Task: estimate the r2SCAN+U result for CoFe$_4$GaO$_8$ (P2/m, no. 10).
Answer: density 5.31 g/cm³ and energy above competing phases 21 meV/atom